Relaxed structures from a DFT study of Fe on Al's site in ScAl7N8 (Cm)

They can include metastable forms and reference structures, such as a clean host or a free molecule. Learned potentials proposed many of the starting structures, and made any amorphous part.

A periodic cell (Al27FeN32Sc4, charge -2, atomic moments summing to 2.8 μB), relaxed in r2SCAN with forces of up to 0.19 eV/Å left:
64
Lattice="-5.0116 6.3218 5.4805 5.0116 6.3218 -5.4805 -5.0257 6.3218 -5.484" pbc="T T T"
Al 0.015 11.034 -8.183
N -0.654 9.469 -7.419
Al -2.527 9.476 -7.324
Al -2.455 12.642 -7.311
N -0.548 12.642 -7.304
Al -2.526 15.809 -7.324
Sc -0.011 9.347 -5.47
Al -4.993 9.471 -5.454
N -3.06 9.482 -5.477
N 2.082 9.474 -5.478
N -2.936 12.641 -5.477
Al -4.99 15.812 -5.452
N -3.056 15.802 -5.476
Sc -5.012 12.641 -5.44
Al -2.449 11.051 -4.553
Al -2.45 14.231 -4.552
Al -2.523 7.861 -4.525
Al 2.567 7.91 -4.543
N -5.576 8.019 -4.455
N -5.617 10.952 -4.519
N -0.573 11.12 -4.534
N -5.617 14.331 -4.518
N -5.573 17.264 -4.454
N -0.707 7.86 -4.367
Al -5.005 11.046 -2.754
Al 0.036 11.064 -2.771
Al -5.006 14.236 -2.751
N -3.105 4.729 -2.683
Al 0.006 4.764 -2.714
N 1.929 4.756 -2.722
Al -4.998 7.928 -2.703
N -3.107 7.912 -2.681
Al 0.006 7.878 -2.71
N 1.929 7.885 -2.721
N -3.078 11.04 -2.745
N -3.079 14.243 -2.744
N -5.594 12.64 -1.998
N -0.598 12.641 -2.034
N -0.624 6.32 -1.871
N -5.664 9.493 -1.938
Al -2.477 12.641 -1.878
N -0.526 3.138 -1.807
Al -2.438 3.155 -1.819
Al -2.51 6.32 -1.821
Al -2.438 9.485 -1.819
N -0.525 9.503 -1.803
Al -7.469 12.642 -1.822
Fe -4.82 12.66 -0.063
Al -4.994 6.319 0.022
N -3.042 6.32 0.028
N -2.933 9.489 0.004
Sc -5.025 9.608 0.012
N -8.067 12.643 -0.017
N -2.663 12.639 -0.018
Sc -0.154 12.641 -0.023
Al -2.471 4.718 0.937
N -5.585 7.839 0.947
Al -2.471 7.922 0.937
Al -2.44 11.05 0.94
Al -7.53 11.104 0.954
N -5.712 11.107 1.104
N -3.081 4.741 2.743
Al -4.975 7.897 2.71
N -3.081 7.899 2.743

A periodic cell (Al27FeN32Sc4, charge +1, net moment 4 μB), relaxed in HSE06 with forces of up to 0.13 eV/Å left:
64
Lattice="-5.0116 6.3218 5.4805 5.0116 6.3218 -5.4805 -5.0257 6.3218 -5.484" pbc="T T T"
Al 0.021 11.048 -8.208
N -0.625 9.483 -7.403
Al -2.514 9.474 -7.325
Al -2.438 12.642 -7.302
N -0.53 12.642 -7.306
Fe 0.038 6.32 -5.469
N 2.026 6.315 -5.474
Al -4.993 9.48 -5.459
N -3.026 9.472 -5.465
Sc -0.024 9.452 -5.483
N 2.036 9.47 -5.483
Sc -5.028 12.642 -5.454
N -2.959 12.643 -5.482
Al -4.987 15.804 -5.462
N -3.022 15.814 -5.465
N -0.618 7.72 -4.464
Al -2.552 7.866 -4.534
Al 2.564 7.923 -4.53
N -5.594 7.993 -4.495
N -5.611 10.961 -4.504
Al -2.464 11.076 -4.546
N -0.576 11.13 -4.516
Al -2.463 14.209 -4.545
N -5.609 14.325 -4.506
N -5.59 17.289 -4.495
Al -4.984 11.03 -2.752
Al -4.983 14.26 -2.755
N -3.082 4.729 -2.719
Al 0.047 4.775 -2.675
N 1.943 4.751 -2.724
Al -4.994 7.917 -2.727
N -3.084 7.912 -2.719
Al 0.047 7.864 -2.678
N 1.942 7.888 -2.722
N -3.078 11.044 -2.737
Al 0.033 11.079 -2.749
N -3.078 14.239 -2.736
N -0.624 12.642 -1.963
N -0.625 6.32 -1.901
N -5.635 9.482 -1.921
N -5.553 12.645 -1.864
Al -2.505 12.641 -1.872
Al -2.445 3.158 -1.827
N -0.524 3.162 -1.835
Al -2.517 6.321 -1.829
Al -7.525 9.488 -1.846
Al -2.444 9.483 -1.828
N -0.522 9.476 -1.837
Al -7.478 12.643 -1.841
Al -4.983 6.321 0.022
N -3.033 6.319 0.02
Sc -5.03 9.509 -0.002
N -2.972 9.49 -0.003
N -8.012 12.644 -0.019
Sc -0.046 12.641 -0.021
Al -2.473 4.72 0.938
Al -2.47 7.917 0.938
Al -7.556 11.1 0.946
N -5.587 7.833 0.965
Al -2.441 11.029 0.954
N -5.628 11.241 1.02
Al -4.979 7.884 2.732
N -3.071 4.75 2.752
N -3.071 7.893 2.751

A periodic cell (Al27FeN32Sc4, net moment 5 μB), relaxed in HSE06:
64
Lattice="-5.0116 6.3218 5.4805 5.0116 6.3218 -5.4805 -5.0257 6.3218 -5.484" pbc="T T T"
Al 0.017 11.041 -8.208
N -0.636 9.478 -7.411
Al -2.522 9.479 -7.327
Al -2.448 12.643 -7.309
N -0.533 12.641 -7.303
Al -2.522 15.804 -7.326
Fe 0.031 6.32 -5.461
N 2.06 6.32 -5.467
Al -4.99 9.479 -5.458
N -3.039 9.481 -5.47
Sc -0.012 9.472 -5.482
N 2.055 9.477 -5.48
Sc -5.027 12.642 -5.475
N -2.962 12.64 -5.485
Al -4.99 15.805 -5.457
N -3.039 15.803 -5.468
N -0.612 7.839 -4.462
Al -2.494 7.885 -4.533
Al 2.567 7.924 -4.531
N -5.589 7.994 -4.49
N -5.606 10.966 -4.51
Al -2.467 11.074 -4.542
N -0.583 11.146 -4.506
Al -2.469 14.207 -4.544
N -5.608 14.318 -4.511
N -5.59 17.29 -4.491
Al -4.996 11.036 -2.75
Al -4.997 14.248 -2.751
N -3.088 4.725 -2.716
Al 0.025 4.755 -2.715
N 1.935 4.754 -2.724
Al -4.995 7.921 -2.726
N -3.088 7.914 -2.716
Al 0.025 7.886 -2.714
N 1.935 7.887 -2.725
N -3.083 11.048 -2.731
Al 0.025 11.079 -2.742
N -3.085 14.239 -2.732
N -0.624 6.32 -1.92
N -5.648 9.485 -1.931
N -5.566 12.642 -1.894
Al -2.502 12.644 -1.859
N -0.619 12.642 -1.947
Al -2.44 3.156 -1.824
N -0.524 3.153 -1.818
Al -2.513 6.32 -1.84
Al -2.441 9.484 -1.827
N -0.524 9.489 -1.817
Al -7.474 12.642 -1.838
Al -4.985 6.321 0.027
N -3.03 6.321 0.017
Sc -5.024 9.489 -0.002
N -2.956 9.486 -0.001
N -7.99 12.643 -0.007
Sc -0.032 12.642 -0.006
Al -2.464 4.723 0.943
Al -2.466 7.919 0.943
Al -7.507 11.078 0.948
N -5.596 7.817 0.975
Al -2.447 11.039 0.95
N -5.625 11.122 1.018
Al -4.988 7.883 2.739
N -3.081 4.748 2.752
N -3.082 7.891 2.752

A periodic cell (Al27FeN32Sc4, charge -1, net moment 4 μB), relaxed in HSE06:
64
Lattice="-5.0116 6.3218 5.4805 5.0116 6.3218 -5.4805 -5.0257 6.3218 -5.484" pbc="T T T"
Al 0.018 11.036 -8.195
N -0.639 9.47 -7.411
Al -2.521 9.478 -7.328
Al -2.451 12.642 -7.309
N -0.538 12.642 -7.301
Al -2.523 15.806 -7.328
N 2.209 6.321 -5.478
Sc -0.015 9.443 -5.472
Al -4.988 9.475 -5.456
N -3.048 9.486 -5.476
N 2.059 9.47 -5.479
Sc -5.024 12.642 -5.463
N -2.958 12.641 -5.482
Al -4.989 15.809 -5.456
N -3.049 15.798 -5.475
Al -2.498 7.884 -4.528
Al 2.572 7.911 -4.537
N -5.574 8.006 -4.473
N -5.609 10.959 -4.521
Al -2.463 11.068 -4.546
N -0.581 11.142 -4.518
Al -2.463 14.215 -4.547
N -5.61 14.324 -4.521
N -5.573 17.278 -4.473
N -0.652 7.892 -4.413
Al -5.002 11.043 -2.758
Al 0.027 11.072 -2.754
Al -5.001 14.241 -2.758
N -3.095 4.727 -2.699
Al 0.019 4.752 -2.715
N 1.937 4.754 -2.722
Al -4.994 7.926 -2.714
N -3.095 7.913 -2.698
Al 0.019 7.889 -2.715
N 1.936 7.886 -2.722
N -3.081 11.046 -2.737
N -3.08 14.239 -2.738
N -5.584 12.642 -1.975
N -0.599 12.642 -1.98
N -0.62 6.321 -1.9
N -5.652 9.492 -1.93
Al -2.485 12.642 -1.857
N -0.524 3.142 -1.806
Al -2.438 3.154 -1.822
Al -2.508 6.32 -1.832
Al -2.44 9.487 -1.822
N -0.525 9.498 -1.806
Al -7.47 12.642 -1.839
Al -4.987 6.321 0.025
N -3.033 6.32 0.024
Sc -5.028 9.519 0.007
N -2.954 9.493 0.002
N -8.017 12.642 -0.009
Fe -5 12.642 -0.015
Sc -0.086 12.642 -0.009
Al -2.465 4.715 0.94
Al -2.466 7.926 0.94
Al -2.438 11.052 0.943
N -5.593 7.821 0.963
Al -7.509 11.078 0.952
N -5.663 11.07 1.068
N -3.085 4.744 2.745
Al -4.984 7.889 2.727
N -3.084 7.897 2.745

A periodic cell (Al27FeN32Sc4, charge -2, net moment 3 μB), relaxed in HSE06 with forces of up to 0.11 eV/Å left:
64
Lattice="-5.0116 6.3218 5.4805 5.0116 6.3218 -5.4805 -5.0257 6.3218 -5.484" pbc="T T T"
Al 0.017 11.034 -8.19
N -0.656 9.484 -7.415
Al -2.529 9.476 -7.322
Al -2.46 12.639 -7.314
N -0.551 12.637 -7.301
Al -2.529 15.802 -7.338
Fe 0.206 6.566 -5.46
Sc 0.027 9.345 -5.493
Al -5.012 9.474 -5.46
N -3.078 9.48 -5.48
N 2.111 9.504 -5.496
N -2.944 12.636 -5.48
N -3.041 15.801 -5.48
Sc -5.012 12.644 -5.44
Al -4.979 15.808 -5.439
Al 2.539 7.906 -4.574
Al -2.443 11.042 -4.558
Al -2.453 14.22 -4.551
Al -2.547 7.874 -4.52
N -5.585 8.006 -4.471
N -5.602 10.961 -4.516
N -0.567 11.11 -4.536
N -5.601 14.326 -4.502
N -5.572 17.267 -4.462
N -0.741 7.915 -4.341
Al 0.025 11.06 -2.771
N -3.095 4.733 -2.702
Al 0.008 4.762 -2.738
N 1.93 4.753 -2.723
Al -5.017 7.923 -2.71
N -3.128 7.909 -2.678
Al -0.006 7.887 -2.695
N 1.919 7.881 -2.733
Al -5.007 11.043 -2.747
N -3.078 11.03 -2.75
Al -5.006 14.222 -2.703
N -3.071 14.237 -2.747
N -5.598 12.617 -1.99
N -0.596 12.638 -2.013
N -0.622 6.312 -1.87
N -5.665 9.487 -1.932
Al -2.479 12.629 -1.884
N -0.517 3.139 -1.82
Al -2.427 3.158 -1.837
Al -2.511 6.321 -1.826
Al -2.445 9.479 -1.818
N -0.529 9.503 -1.783
Al -7.461 12.634 -1.821
Al -4.991 6.305 0.026
N -3.035 6.323 0.028
N -2.957 9.481 0.006
Sc -5.038 9.554 0.008
N -8.072 12.644 -0.013
N -2.702 12.602 -0.022
Sc -0.147 12.634 -0.02
Al -2.456 4.725 0.942
N -5.585 7.824 0.949
Al -2.459 7.921 0.947
Al -2.432 11.027 0.949
Al -7.493 11.108 0.941
N -5.659 11.098 1.05
N -3.09 4.738 2.742
Al -4.978 7.888 2.714
N -3.083 7.893 2.747

A periodic cell (Al27FeN32Sc4, charge -3, net moment 2 μB), relaxed in HSE06 with forces of up to 0.12 eV/Å left:
64
Lattice="-5.0116 6.3218 5.4805 5.0116 6.3218 -5.4805 -5.0257 6.3218 -5.484" pbc="T T T"
Al 0.02 11.035 -8.184
N -0.684 9.5 -7.429
Al -2.546 9.476 -7.324
Al -2.457 12.642 -7.314
N -0.545 12.641 -7.308
Al -2.545 15.807 -7.326
Sc 0.024 9.301 -5.518
N -3.061 9.48 -5.48
N 2.114 9.485 -5.464
N -2.935 12.642 -5.486
N -3.056 15.805 -5.481
N 2.398 6.314 -5.408
Al -4.989 9.486 -5.442
Sc -5.004 12.641 -5.407
Al -4.985 15.797 -5.439
Al -2.424 11.05 -4.57
N -0.551 11.105 -4.564
Al -2.424 14.234 -4.57
Al -2.516 7.858 -4.53
Al 2.595 7.929 -4.518
N -5.55 8.024 -4.457
N -5.589 10.958 -4.482
N -5.587 14.325 -4.479
N -5.545 17.259 -4.455
N -0.699 7.86 -4.381
N -3.04 11.024 -2.775
Al -0.006 11.064 -2.782
N -3.041 14.262 -2.777
N -3.098 4.737 -2.677
Al -0.003 4.772 -2.726
N 1.92 4.757 -2.718
Al -4.995 7.926 -2.705
N -3.103 7.908 -2.675
Al -0.003 7.87 -2.723
N 1.92 7.883 -2.719
Al -4.981 11.054 -2.659
Al -4.982 14.23 -2.661
N -5.734 12.642 -2.071
N -0.632 12.642 -2.024
N -0.618 6.32 -1.851
N -5.697 9.46 -1.946
Al -2.43 3.154 -1.817
N -0.523 3.151 -1.801
Al -2.502 6.322 -1.808
Al -2.426 9.487 -1.815
N -0.518 9.49 -1.796
Al -7.557 12.642 -1.836
Al -2.574 12.646 -1.818
Fe -4.829 12.655 -0.274
Al -4.983 6.318 0.024
N -3.025 6.321 0.04
N -2.901 9.477 0.017
Sc -4.991 9.649 -0.034
N -8.099 12.642 -0.011
Sc -0.204 12.641 -0.025
N -5.564 7.853 0.917
Al -7.523 11.106 0.949
Al -2.447 4.721 0.961
Al -2.447 7.921 0.961
Al -2.41 11.027 0.97
N -5.701 11.108 1.088
N -3.126 4.729 2.739
Al -5.017 7.898 2.698
N -3.126 7.912 2.739

A periodic cell (Al27FeN32Sc4, charge +2, net moment 1 μB), relaxed in HSE06 with forces of up to 0.10 eV/Å left:
64
Lattice="-5.0116 6.3218 5.4805 5.0116 6.3218 -5.4805 -5.0257 6.3218 -5.484" pbc="T T T"
Al 0.016 11.059 -8.223
N -0.625 9.502 -7.403
Al -2.516 9.476 -7.322
Al -2.429 12.642 -7.302
N -0.52 12.642 -7.306
Fe 0.014 6.32 -5.461
N 1.853 6.32 -5.467
Al -4.998 9.485 -5.459
N -3.024 9.47 -5.463
Sc -0.015 9.478 -5.488
N 2.042 9.495 -5.487
Sc -5.032 12.642 -5.473
N -2.963 12.642 -5.486
Al -4.998 15.799 -5.459
N -3.024 15.814 -5.463
N -0.56 7.684 -4.53
Al -2.532 7.873 -4.549
N -5.627 7.981 -4.514
Al 2.535 7.963 -4.522
N -5.604 10.975 -4.479
Al -2.465 11.079 -4.547
N -0.576 11.138 -4.501
Al -2.465 14.205 -4.547
N -5.604 14.309 -4.479
N -5.627 17.303 -4.514
N -3.073 4.731 -2.744
Al 0.064 4.778 -2.687
N 1.947 4.75 -2.723
Al -4.995 7.904 -2.742
N -3.073 7.91 -2.744
Al 0.065 7.862 -2.687
N 1.947 7.89 -2.723
Al -4.965 10.984 -2.739
N -3.079 11.04 -2.733
Al 0.024 11.081 -2.735
N -3.078 14.244 -2.733
Al -4.965 14.3 -2.739
N -0.624 6.32 -1.933
N -5.637 9.46 -1.923
Al -2.53 12.642 -1.898
N -0.654 12.642 -1.924
Al -2.439 3.169 -1.833
N -0.519 3.175 -1.842
Al -2.516 6.32 -1.842
Al -7.528 9.487 -1.842
Al -2.44 9.472 -1.832
N -0.52 9.465 -1.843
Al -7.5 12.642 -1.816
N -5.5 12.642 -1.737
Al -4.976 6.32 0.026
N -3.024 6.32 0.012
Sc -5.026 9.484 -0.007
N -2.97 9.467 -0.007
N -7.989 12.642 -0.006
Sc -0.004 12.642 -0.01
Al -2.469 4.737 0.947
Al -2.469 7.903 0.947
Al -7.544 11.089 0.932
N -5.587 7.825 0.979
Al -2.476 10.999 0.959
N -5.572 11.278 0.951
Al -4.988 7.881 2.746
N -3.066 4.764 2.767
N -3.066 7.877 2.767

A periodic cell (Al27FeN32Sc4, charge +2, net moment 3 μB), relaxed in HSE06:
64
Lattice="-5.0116 6.3218 5.4805 5.0116 6.3218 -5.4805 -5.0257 6.3218 -5.484" pbc="T T T"
Al 0.011 11.059 -8.214
N -0.625 9.492 -7.408
Al -2.514 9.471 -7.323
Al -2.434 12.642 -7.297
N -0.527 12.642 -7.304
Fe 0.002 6.32 -5.479
Al -4.995 9.477 -5.462
N -3.013 9.462 -5.461
Sc -0.021 9.473 -5.489
N 2.034 9.482 -5.486
Sc -5.029 12.642 -5.455
N -2.961 12.642 -5.483
Al -4.995 15.807 -5.462
N -3.013 15.822 -5.46
N -0.561 7.706 -4.474
Al -2.529 7.868 -4.532
N -5.621 7.97 -4.513
Al 2.543 7.969 -4.506
N -5.613 10.956 -4.5
Al -2.462 11.076 -4.549
N -0.575 11.136 -4.505
Al -2.462 14.208 -4.549
N -5.613 14.328 -4.5
N -5.621 17.314 -4.513
Al -4.971 10.998 -2.762
Al -4.971 14.286 -2.762
N -3.08 4.733 -2.734
Al 0.053 4.776 -2.661
N 1.941 4.75 -2.715
Al -5 7.903 -2.734
N -3.08 7.907 -2.734
Al 0.053 7.864 -2.661
N 1.941 7.891 -2.716
N -3.078 11.036 -2.741
Al 0.024 11.079 -2.74
N -3.078 14.248 -2.741
N -0.627 6.32 -1.902
N -5.636 9.471 -1.927
Al -2.534 12.642 -1.916
N -0.655 12.642 -1.928
Al -2.445 3.166 -1.831
N -0.524 3.164 -1.834
Al -2.518 6.32 -1.829
Al -7.525 9.491 -1.842
Al -2.445 9.475 -1.832
N -0.524 9.476 -1.834
Al -7.478 12.642 -1.843
N -5.5 12.642 -1.836
Al -4.978 6.32 0.024
N -3.031 6.32 0.016
Sc -5.032 9.489 -0.008
N -2.977 9.48 -0.006
N -7.957 12.642 -0.016
N -3.119 12.642 -0.004
Al -2.475 4.732 0.938
Al -2.475 7.908 0.938
Al -7.541 11.094 0.948
N -5.587 7.826 0.975
Al -2.469 10.993 0.974
N -5.572 11.256 1.007
Al -4.988 7.883 2.74
N -3.068 4.759 2.76
N -3.068 7.881 2.76
Sc -4.995 6.32 5.461

A periodic cell (Al27FeN32Sc4, charge +3, net moment 2 μB), relaxed in DD-RSH-CAM with forces of up to 0.20 eV/Å left:
64
Lattice="-5.0116 6.3218 5.4805 5.0116 6.3218 -5.4805 -5.0257 6.3218 -5.484" pbc="T T T"
Al 0.016 11.069 -8.201
N -0.627 9.505 -7.394
Al -2.52 9.475 -7.317
Al -2.437 12.642 -7.297
N -0.532 12.642 -7.295
N 2.023 6.32 -5.467
Al -4.986 9.48 -5.467
N -3.018 9.47 -5.46
Sc -0.006 9.491 -5.482
N 2.048 9.482 -5.48
Sc -5.038 12.642 -5.459
N -2.975 12.642 -5.485
Al -4.986 15.804 -5.468
N -3.018 15.815 -5.459
Al -2.463 11.081 -4.558
Al -2.463 14.203 -4.558
N -0.59 7.735 -4.475
Al -2.55 7.875 -4.531
N -5.592 7.983 -4.504
Al 2.581 7.99 -4.489
N -5.623 10.959 -4.488
N -0.584 11.138 -4.496
N -5.623 14.325 -4.488
N -5.591 17.301 -4.505
Al -4.959 10.926 -2.778
Al -4.959 14.357 -2.778
N -3.083 4.734 -2.727
N 1.94 4.747 -2.719
Al 0.057 4.773 -2.656
Al -4.996 7.893 -2.72
N -3.083 7.906 -2.728
Al 0.057 7.868 -2.656
N 1.94 7.892 -2.719
N -3.084 11.032 -2.74
Al 0.015 11.064 -2.74
N -3.084 14.253 -2.74
Al -2.514 12.642 -1.963
N -0.621 6.321 -1.911
N -5.641 9.458 -1.913
Al -7.553 12.642 -1.876
N -5.576 12.642 -1.929
N -0.651 12.642 -1.924
Al -2.438 3.174 -1.826
N -0.528 3.165 -1.827
Al -2.515 6.32 -1.83
Al -7.534 9.487 -1.837
Al -2.44 9.466 -1.826
N -0.53 9.475 -1.827
Al -4.984 6.32 0.036
N -3.03 6.32 0.021
Sc -5.018 9.472 -0.002
N -2.964 9.48 0.001
Sc -10.022 12.642 -0.008
N -7.944 12.642 -0.033
Fe -4.973 12.642 -0.034
Al -2.486 4.735 0.945
Al -2.486 7.906 0.945
Al -7.562 11.087 0.95
N -5.596 7.824 0.984
Al -2.43 10.972 0.992
N -5.601 11.227 1.005
Al -4.997 7.897 2.741
N -3.09 4.745 2.756
N -3.09 7.895 2.756

A periodic cell (Al27FeN32Sc4, charge +1, net moment 4 μB), relaxed in DD-RSH-CAM:
64
Lattice="-5.0116 6.3218 5.4805 5.0116 6.3218 -5.4805 -5.0257 6.3218 -5.484" pbc="T T T"
Al 0.017 11.047 -8.205
N -0.626 9.48 -7.401
Al -2.516 9.476 -7.33
Al -2.439 12.642 -7.3
N -0.534 12.642 -7.303
N 2.065 6.325 -5.478
Al -4.987 9.479 -5.46
N -3.019 9.473 -5.466
Sc -0.02 9.46 -5.482
N 2.038 9.471 -5.483
Sc -5.027 12.642 -5.451
N -2.959 12.641 -5.481
Al -4.989 15.805 -5.456
N -3.024 15.809 -5.466
Al -2.554 7.867 -4.527
Al 2.579 7.932 -4.527
N -5.582 7.996 -4.493
N -5.613 10.954 -4.512
Al -2.462 11.077 -4.543
N -0.577 11.132 -4.514
Al -2.463 14.206 -4.544
N -5.614 14.328 -4.51
N -5.587 17.29 -4.492
N -0.63 7.751 -4.438
Al -4.99 11.022 -2.764
Al -4.99 14.258 -2.763
N -3.089 4.73 -2.715
Al 0.042 4.772 -2.672
N 1.939 4.754 -2.724
Al -4.994 7.915 -2.724
N -3.088 7.909 -2.714
Al 0.045 7.87 -2.663
N 1.94 7.886 -2.724
N -3.082 11.047 -2.737
Al 0.033 11.08 -2.749
N -3.083 14.239 -2.738
N -0.617 12.642 -1.964
N -0.624 6.32 -1.895
N -5.639 9.481 -1.921
N -5.562 12.64 -1.899
Al -2.491 12.643 -1.882
Al -2.448 3.157 -1.829
N -0.527 3.159 -1.831
Al -2.517 6.319 -1.827
Al -7.528 9.487 -1.847
Al -2.45 9.484 -1.828
N -0.529 9.484 -1.829
Al -7.482 12.641 -1.849
Al -4.982 6.32 0.024
N -3.032 6.322 0.022
Sc -5.035 9.502 0
N -2.974 9.494 -0.002
N -8.005 12.641 -0.017
Fe -4.943 12.641 -0.033
Sc -0.045 12.643 -0.019
Al -2.47 4.721 0.939
Al -2.472 7.922 0.94
N -5.59 7.827 0.967
Al -2.437 11.035 0.952
Al -7.561 11.093 0.952
N -5.642 11.211 1.036
N -3.076 4.745 2.749
Al -4.979 7.882 2.731
N -3.076 7.895 2.75

A periodic cell (Al27FeN32Sc4, net moment 5 μB), relaxed in DD-RSH-CAM with forces of up to 0.15 eV/Å left:
64
Lattice="-5.0116 6.3218 5.4805 5.0116 6.3218 -5.4805 -5.0257 6.3218 -5.484" pbc="T T T"
Al 0.016 11.04 -8.208
N -0.637 9.476 -7.413
Al -2.523 9.48 -7.329
Al -2.448 12.643 -7.31
N -0.535 12.641 -7.303
Al -2.522 15.803 -7.327
Fe 0.022 6.32 -5.455
N 2.062 6.321 -5.467
Al -4.991 9.478 -5.455
N -3.039 9.484 -5.47
Sc -0.013 9.492 -5.481
N 2.055 9.475 -5.479
Sc -5.028 12.642 -5.479
N -2.963 12.64 -5.486
Al -4.99 15.806 -5.455
N -3.039 15.8 -5.469
Al -2.489 7.891 -4.529
N -0.611 7.862 -4.461
Al 2.573 7.924 -4.53
N -5.586 7.994 -4.489
N -5.608 10.966 -4.515
Al -2.468 11.077 -4.54
N -0.587 11.155 -4.5
Al -2.47 14.204 -4.542
N -5.61 14.318 -4.515
N -5.588 17.29 -4.49
Al -5 11.035 -2.758
Al -5.001 14.249 -2.759
N -3.09 4.724 -2.714
Al 0.021 4.75 -2.717
N 1.932 4.754 -2.726
Al -4.995 7.922 -2.726
N -3.09 7.915 -2.715
Al 0.021 7.89 -2.716
N 1.932 7.887 -2.727
N -3.087 11.05 -2.728
Al 0.025 11.081 -2.741
N -3.088 14.236 -2.73
N -0.623 6.32 -1.925
N -5.649 9.486 -1.932
N -5.566 12.642 -1.899
Al -2.495 12.644 -1.859
N -0.615 12.642 -1.944
N -0.526 3.149 -1.815
Al -2.439 3.155 -1.824
Al -2.512 6.32 -1.843
Al -2.44 9.485 -1.826
N -0.526 9.492 -1.814
Al -7.473 12.642 -1.843
Al -4.986 6.321 0.028
N -3.03 6.321 0.015
Sc -5.024 9.47 0
N -2.956 9.488 -0.001
N -7.976 12.643 -0.005
Sc -0.024 12.642 -0.004
Al -2.464 4.722 0.942
Al -2.466 7.92 0.941
N -5.601 7.808 0.981
Al -2.44 11.039 0.951
Al -7.503 11.072 0.951
N -5.625 11.1 1.019
Al -4.987 7.881 2.74
N -3.081 4.746 2.751
N -3.083 7.893 2.75

A periodic cell (Al27FeN32Sc4, charge -1, net moment 4 μB), relaxed in DD-RSH-CAM with forces of up to 0.14 eV/Å left:
64
Lattice="-5.0116 6.3218 5.4805 5.0116 6.3218 -5.4805 -5.0257 6.3218 -5.484" pbc="T T T"
Al 0.018 11.034 -8.195
N -0.64 9.469 -7.412
Al -2.522 9.478 -7.33
Al -2.451 12.642 -7.309
N -0.54 12.642 -7.302
Al -2.523 15.806 -7.329
N 2.226 6.321 -5.476
Al -4.988 9.474 -5.454
N -3.048 9.489 -5.476
Sc -0.017 9.463 -5.471
N 2.058 9.467 -5.479
Sc -5.026 12.642 -5.467
N -2.96 12.641 -5.482
Al -4.989 15.81 -5.454
N -3.049 15.795 -5.476
Al -2.494 7.89 -4.523
Al 2.582 7.912 -4.534
N -5.569 8.006 -4.472
N -5.613 10.958 -4.528
Al -2.465 11.071 -4.543
N -0.586 11.151 -4.513
Al -2.465 14.212 -4.544
N -5.613 14.325 -4.528
N -5.568 17.279 -4.472
N -0.654 7.923 -4.406
Al -5.006 11.041 -2.768
Al 0.027 11.075 -2.753
Al -5.005 14.242 -2.769
N -3.097 4.726 -2.697
Al 0.015 4.746 -2.713
N 1.934 4.754 -2.723
Al -4.995 7.928 -2.714
N -3.098 7.914 -2.696
Al 0.015 7.895 -2.713
N 1.934 7.886 -2.722
N -3.084 11.048 -2.735
N -3.084 14.237 -2.735
N -5.588 12.642 -1.995
N -0.595 12.642 -1.977
N -0.62 6.321 -1.904
N -5.653 9.493 -1.931
Al -2.478 12.642 -1.856
N -0.526 3.137 -1.802
Al -2.438 3.152 -1.822
Al -2.508 6.32 -1.835
Al -2.439 9.489 -1.822
N -0.528 9.504 -1.802
Al -7.469 12.642 -1.845
Al -4.988 6.321 0.025
N -3.033 6.32 0.022
Sc -5.03 9.499 0.009
N -2.955 9.496 0.002
N -8.002 12.642 -0.008
Fe -5.002 12.642 -0.009
Sc -0.076 12.642 -0.007
Al -2.466 4.713 0.938
Al -2.466 7.928 0.938
Al -2.429 11.051 0.946
N -5.598 7.812 0.968
Al -7.505 11.072 0.956
N -5.665 11.04 1.075
N -3.087 4.741 2.742
Al -4.985 7.886 2.728
N -3.086 7.899 2.742

A periodic cell (Al27FeN32Sc4, charge -2, net moment 3 μB), relaxed in DD-RSH-CAM with forces of up to 0.18 eV/Å left:
64
Lattice="-5.0116 6.3218 5.4805 5.0116 6.3218 -5.4805 -5.0257 6.3218 -5.484" pbc="T T T"
Al 0.02 11.035 -8.192
N -0.666 9.497 -7.421
Al -2.532 9.479 -7.32
Al -2.459 12.638 -7.32
N -0.549 12.641 -7.304
Al -2.53 15.806 -7.338
Fe 0.151 6.531 -5.459
Sc 0.03 9.35 -5.506
Al -5.016 9.474 -5.464
N -3.085 9.486 -5.48
N 2.123 9.517 -5.492
N -2.947 12.64 -5.488
N -3.04 15.797 -5.48
Sc -5.012 12.649 -5.438
Al -4.977 15.802 -5.429
Al 2.54 7.912 -4.583
Al -2.447 11.049 -4.562
Al -2.45 14.216 -4.555
Al -2.555 7.886 -4.516
N -5.589 8.005 -4.477
N -5.6 10.961 -4.525
N -0.575 11.122 -4.53
N -5.595 14.326 -4.483
N -5.561 17.266 -4.461
N -0.759 7.924 -4.324
Al -5.008 11.035 -2.764
Al 0.024 11.061 -2.773
N -3.051 14.238 -2.755
N -3.092 4.735 -2.704
Al 0.01 4.76 -2.731
N 1.929 4.753 -2.727
Al -5.016 7.923 -2.719
N -3.13 7.912 -2.672
Al -0.01 7.896 -2.691
N 1.917 7.884 -2.736
N -3.076 11.032 -2.748
Al -4.989 14.221 -2.67
N -5.619 12.597 -2.015
N -0.591 12.638 -2.009
N -0.625 6.316 -1.876
N -5.666 9.484 -1.94
Al -2.47 12.632 -1.884
N -0.517 3.14 -1.824
Al -2.425 3.159 -1.832
Al -2.514 6.322 -1.822
Al -2.444 9.482 -1.811
N -0.53 9.505 -1.774
Al -7.471 12.63 -1.831
Al -4.991 6.305 0.029
N -3.033 6.328 0.032
Sc -5.034 9.539 0.003
N -2.953 9.482 0.014
N -8.056 12.644 -0.011
N -2.707 12.589 -0.017
Sc -0.136 12.632 -0.019
Al -2.452 4.729 0.94
N -5.585 7.822 0.949
Al -7.49 11.102 0.941
Al -2.451 7.922 0.953
Al -2.414 11.021 0.953
N -5.656 11.087 1.058
N -3.094 4.734 2.736
Al -4.979 7.886 2.713
N -3.086 7.897 2.747
